Formula, System, Theory, Remark, Result
polar orthorhombic (Pca21) Hf0.25Zr0.75O2 with Gd on 12.5% of the cation sites and compensating vacancies on 3.12% of the O sites, "stress-free, one quasi-random Zr21Hf7Gd4O62 cell, single domain, axis 1 the long one and 3 along the polarization as counted from fluorite", r2SCAN meta-GGA, not checked against measurements; the polar phase is strongly distorted; a more distorted form of the stress-free polar phase is lower; linear only in small strains; functionals disagree widely, piezoelectric constant e33 -0.76 C/m²
polar orthorhombic (Pca21) HfO2 with N on 3.12% of the anion sites and compensating vacancies on 1.56% of the O sites, "Hf32O61N2 supercell, 0% biaxial strain in the (111) film plane, monodomain, long axis in direction 1 and fluorite-referenced polarization in direction 3", r2SCAN+rVV10, not checked against measurements, piezoelectric constant e33 -1.13 C/m²; piezoelectric constant e31 -1.40 C/m²; piezoelectric constant e32 -1.30 C/m²; piezoelectric constant e15 -0.19 C/m²; piezoelectric constant e24 0.60 C/m²
polar orthorhombic (Pca21) ZrO2 with Dy on 12.5% of the cation sites and compensating vacancies on 3.12% of the O sites, "no applied stress, random alloy modelled by one Zr28Dy4O62 SQS, single-domain, axis convention: 1 the longest axis, 3 parallel to P on the fluorite-referenced branch", DFT-LDA, not checked against measurements; a more distorted form of the stress-free polar phase is lower, piezoelectric constant e33 -1.09 C/m²; piezoelectric constant e31 1.20 C/m²; piezoelectric constant e32 -1.11 C/m²; piezoelectric constant e15 0.16 C/m²; piezoelectric constant e24 0.93 C/m²
"La,Ge-codoped polar orthorhombic (Pca2_1) Hf0.5Zr0.5O2 with La on 12.5% and Ge on 6.25% of the cation sites and compensating vacancies on 3.12% of the O sites", "no applied stress, random alloy modelled by one Hf13Zr13La4Ge2O62 SQS, single-domain, axis convention: 1 the longest axis, 3 parallel to P on the fluorite-referenced branch", DFT-LDA, not checked against measurements; the polar phase is strongly distorted, piezoelectric constant e33 -0.38 C/m²; piezoelectric constant e31 0.31 C/m²; piezoelectric constant e32 -0.21 C/m²; piezoelectric constant e15 0.47 C/m²; piezoelectric constant e24 1.16 C/m²
Pca2₁ ZrO2 with 6.25% Ge on the cation sites, "no applied stress, random alloy modelled by one Zr30Ge2O64 SQS, single-domain, axis convention: 1 the longest axis, 3 parallel to P on the fluorite-referenced branch", r2SCAN meta-GGA, not checked against measurements, piezoelectric constant e33 -1.75 C/m²; piezoelectric constant e31 -2.51 C/m²; piezoelectric constant e32 -2.06 C/m²; piezoelectric constant e15 -0.46 C/m²; piezoelectric constant e24 1.06 C/m²
wurtzite AlN co-doped with Ga (16.7% of cation sites) and Lu (16.7% of cation sites), "zero stress, one Al32Ga8Lu8N48 special quasirandom structure (SQS), single-domain", r2SCAN+rVV10, not checked against measurements, "piezoelectric constant e33 1.69 C/m²; piezoelectric constant e31 -0.62 C/m²; piezoelectric constant e15 -0.32 C/m²; piezoelectric constant e31,f of a clamped film -1.30 C/m²"
Sc-substituted wurtzite GaN (50% of all cation sites) with neighboring c-plane cation layers filled one by one, "no external stress, supercell composition Ga24Sc24N48, one polar domain", DFT-LDA, not checked against measurements, "piezoelectric constant e33 1.30 C/m²; piezoelectric constant e31 -0.42 C/m²; piezoelectric constant e15 -0.33 C/m²; piezoelectric constant e31,f of a clamped film -1.10 C/m²"
wurtzite AlN co-doped with Zn (16.7% of cation sites) and Hf (16.7% of cation sites), "(0001) film, -2% biaxial strain, one Al32Zn8Hf8N48 SQS, single-domain", DFT-LDA, not checked against measurements, "piezoelectric constant e33 1.81 C/m²; piezoelectric constant e31 -0.76 C/m²; piezoelectric constant e15 -0.50 C/m²; piezoelectric constant e31,f of a clamped film -1.56 C/m²"
wurtzite Al0.75Sc0.25N doped with 8.33% Ga on the cation sites, "zero stress, one Al32Sc12Ga4N48 special quasirandom structure (SQS), single-domain", r2SCAN meta-GGA, not checked against measurements, "piezoelectric constant e33 2.05 C/m²; piezoelectric constant e31 -0.66 C/m²; piezoelectric constant e15 -0.26 C/m²; piezoelectric constant e31,f of a clamped film -1.66 C/m²"
wurtzite Al0.75Sc0.25N doped with 2.08% B on the cation sites, "zero stress, one Al35Sc12BN48 special quasirandom structure (SQS), single-domain", DFT-LDA, not checked against measurements, "piezoelectric constant e33 2.53 C/m²; piezoelectric constant e31 -0.79 C/m²; piezoelectric constant e15 -0.27 C/m²; piezoelectric constant e31,f of a clamped film -2.31 C/m²"
wurtzite Al0.75Sc0.25N with Zn on 12.5% of the cation sites and compensating vacancies on 4.17% of the N sites, "zero stress, one Al30Sc12Zn6N46 special quasirandom structure (SQS), single-domain", r2SCAN+rVV10, not checked against measurements, "piezoelectric constant e33 2.33 C/m²; piezoelectric constant e31 -0.58 C/m²; piezoelectric constant e15 -0.24 C/m²; piezoelectric constant e31,f of a clamped film -1.89 C/m²"
wurtzite GaN with Gd on 4.17% of the cation sites, "stress-free, one quasi-random Ga46Gd2N48 cell, single domain", r2SCAN meta-GGA, not checked against measurements, "piezoelectric constant e33 0.81 C/m²; piezoelectric constant e31 -0.42 C/m²; piezoelectric constant e15 -0.30 C/m²; piezoelectric constant e31,f of a clamped film -0.65 C/m²"
wurtzite GaN co-doped with Mg (25% of cation sites) and Si (25% of cation sites), "zero stress, one Ga24Mg12Si12N48 special quasirandom structure (SQS), single-domain", DFT (PBEsol), not checked against measurements, "piezoelectric constant e33 1.09 C/m²; piezoelectric constant e31 -0.45 C/m²; piezoelectric constant e15 -0.28 C/m²; piezoelectric constant e31,f of a clamped film -0.78 C/m²"
wurtzite GaN with Li on 12.5% of the cation sites and Si on 25% of the cation sites, "stress-free, one quasi-random Ga30Si12Li6N48 cell, single domain", DFT (PBEsol), not checked against measurements, "piezoelectric constant e33 0.79 C/m²; piezoelectric constant e31 -0.38 C/m²; piezoelectric constant e15 -0.26 C/m²; piezoelectric constant e31,f of a clamped film -0.58 C/m²"
polar Pca2₁ ZrO2 with cation-site fractions of 12.5% Y and 12.5% Ta, "no applied stress, random alloy modelled by one Zr24Y4Ta4O64 SQS, single-domain, axis convention: 1 the longest axis, 3 parallel to P on the fluorite-referenced branch", r2SCAN meta-GGA, not checked against measurements, piezoelectric constant e33 -1.82 C/m²; piezoelectric constant e31 -2.55 C/m²; piezoelectric constant e32 -2.05 C/m²; piezoelectric constant e15 -0.38 C/m²; piezoelectric constant e24 0.74 C/m²
wurtzite AlN doped with 16.7% Lu on the cation sites, "(0001) film, -2% biaxial strain, one Al40Lu8N48 SQS, single-domain", DFT-LDA, not checked against measurements, "piezoelectric constant e33 1.47 C/m²; piezoelectric constant e31 -0.78 C/m²; piezoelectric constant e15 -0.50 C/m²; piezoelectric constant e31,f of a clamped film -1.38 C/m²"
wurtzite Al0.67Sc0.33N with Be on 8.33% of the cation sites and O on 8.33% of the anion sites, "zero stress, one Al28Sc16Be4N44O4 special quasirandom structure (SQS), single-domain", r2SCAN meta-GGA, not checked against measurements; functionals disagree widely, piezoelectric constant e33 2.42 C/m²
polar orthorhombic (Pca21) Hf0.5Zr0.5O2 with Ba on 3.12% of the cation sites and compensating vacancies on 1.56% of the O sites, "one Zr16Hf15BaO63 quasi-random supercell as a single-domain (111) film, equibiaxial strain of -2%, Voigt axes set with 1 on the long axis and 3 on the polarization vector counted from the fluorite structure", r2SCAN+rVV10, not checked against measurements, piezoelectric constant e33 -2.13 C/m²; piezoelectric constant e31 -1.28 C/m²; piezoelectric constant e32 -2.02 C/m²; piezoelectric constant e15 -0.16 C/m²; piezoelectric constant e24 0.65 C/m²
wurtzite GaN doped with 41.7% In on the cation sites, "zero stress, one Ga28In20N48 special quasirandom structure (SQS), single-domain", DFT-LDA, not checked against measurements, "piezoelectric constant e33 1.01 C/m²; piezoelectric constant e31 -0.54 C/m²; piezoelectric constant e15 -0.38 C/m²; piezoelectric constant e31,f of a clamped film -0.86 C/m²"
"La,Gd-codoped polar orthorhombic (Pca2_1) ZrO2 with La on 3.12% and Gd on 3.12% of the cation sites and compensating vacancies on 1.56% of the O sites", "no applied stress, random alloy modelled by one Zr30LaGdO63 SQS, single-domain, axis convention: 1 the longest axis, 3 parallel to P on the fluorite-referenced branch", DFT (PBEsol), not checked against measurements, piezoelectric constant e33 -1.63 C/m²; piezoelectric constant e31 -1.38 C/m²; piezoelectric constant e32 -1.89 C/m²; piezoelectric constant e15 -0.22 C/m²; piezoelectric constant e24 0.73 C/m²
wurtzite ZnO with In on 12.5% of the cation sites and compensating vacancies on 6.25% of the cation sites, "stress-free, one quasi-random Zn39In6O48 cell, single domain", DFT-LDA, "not checked against measurements; the gap is narrow, which makes responses unsure", "piezoelectric constant e33 1.42 C/m²; piezoelectric constant e31 -0.47 C/m²; piezoelectric constant e15 -0.41 C/m²; piezoelectric constant e31,f of a clamped film -1.27 C/m²"
wurtzite AlN doped with 25% Sc on the cation sites, "(0001) film, -2% biaxial strain, one Al36Sc12N48 SQS, single-domain", DFT (PBEsol), not checked against measurements, "piezoelectric constant e33 1.72 C/m²; piezoelectric constant e31 -0.79 C/m²; piezoelectric constant e15 -0.42 C/m²; piezoelectric constant e31,f of a clamped film -1.60 C/m²"
wurtzite GaN doped with 33.3% La on the cation sites, "(0001) film, -2% biaxial strain, one Ga32La16N48 SQS, single-domain", DFT (PBEsol), not checked against measurements; functionals disagree widely, piezoelectric constant e33 0.28 C/m²
wurtzite Al0.67Sc0.33N doped with 16.7% In on the cation sites, "zero stress, one Al24Sc16In8N48 special quasirandom structure (SQS), single-domain", r2SCAN+rVV10, not checked against measurements, "piezoelectric constant e33 2.27 C/m²; piezoelectric constant e31 -0.70 C/m²; piezoelectric constant e15 -0.28 C/m²; piezoelectric constant e31,f of a clamped film -2.09 C/m²"
wurtzite GaN doped with 25% Sc on the cation sites, "(0001) film, -1% biaxial strain, one Ga36Sc12N48 SQS, single-domain", DFT (PBEsol), not checked against measurements, "piezoelectric constant e33 1.19 C/m²; piezoelectric constant e31 -0.57 C/m²; piezoelectric constant e15 -0.32 C/m²; piezoelectric constant e31,f of a clamped film -1.08 C/m²"
wurtzite Al0.75Sc0.25N doped with 16.7% La on the cation sites, "(0001) film, 0% biaxial strain, one Al28Sc12La8N48 SQS, single-domain", r2SCAN+rVV10, not checked against measurements, "piezoelectric constant e33 1.99 C/m²; piezoelectric constant e31 -0.68 C/m²; piezoelectric constant e15 -0.56 C/m²; piezoelectric constant e31,f of a clamped film -1.74 C/m²"
polar orthorhombic (Pca21) HfO2 with Sc on 6.25% of the cation sites and compensating vacancies on 1.56% of the O sites, "one Hf30Sc2O63 quasi-random supercell as a single-domain (111) film, equibiaxial strain of -2%, Voigt axes set with 1 on the long axis and 3 on the polarization vector counted from the fluorite structure", r2SCAN meta-GGA, not checked against measurements, piezoelectric constant e33 -1.32 C/m²; piezoelectric constant e31 -1.10 C/m²; piezoelectric constant e32 -1.37 C/m²; piezoelectric constant e15 -0.14 C/m²; piezoelectric constant e24 0.66 C/m²
wurtzite AlN co-doped with Mg (16.7% of cation sites) and Si (16.7% of cation sites), "(0001) film, +1% biaxial strain, one Al32Mg8Si8N48 SQS, single-domain", r2SCAN+rVV10, not checked against measurements, "piezoelectric constant e33 1.64 C/m²; piezoelectric constant e31 -0.52 C/m²; piezoelectric constant e15 -0.24 C/m²; piezoelectric constant e31,f of a clamped film -1.05 C/m²"
wurtzite Al0.75Sc0.25N doped with 8.33% Y on the cation sites, "(0001) film, -1% biaxial strain, one Al32Sc12Y4N48 SQS, single-domain", DFT-LDA, not checked against measurements, "piezoelectric constant e33 2.36 C/m²; piezoelectric constant e31 -0.81 C/m²; piezoelectric constant e15 -0.40 C/m²; piezoelectric constant e31,f of a clamped film -2.22 C/m²"
wurtzite AlN doped with 16.7% Dy on the cation sites, "zero stress, one Al40Dy8N48 special quasirandom structure (SQS), single-domain", r2SCAN+rVV10, not checked against measurements, "piezoelectric constant e33 1.70 C/m²; piezoelectric constant e31 -0.71 C/m²; piezoelectric constant e15 -0.38 C/m²; piezoelectric constant e31,f of a clamped film -1.38 C/m²"
wurtzite-type AlN, "ε_biax = +1%, (0001) film, single ferroelectric domain", r2SCAN+rVV10, not checked against measurements, "piezoelectric constant e33 1.69 C/m²; piezoelectric constant e31 -0.54 C/m²; piezoelectric constant e15 -0.25 C/m²; piezoelectric constant e31,f of a clamped film -1.05 C/m²"
wurtzite Al0.75Sc0.25N with Y on 16.7% of the cation sites, "(0001) film at +3% biaxial strain, one quasi-random Al28Sc12Y8N48 cell, single domain", DFT-LDA, not checked against measurements, "piezoelectric constant e33 4.12 C/m²; piezoelectric constant e31 -0.86 C/m²; piezoelectric constant e15 -0.13 C/m²; piezoelectric constant e31,f of a clamped film -5.16 C/m²"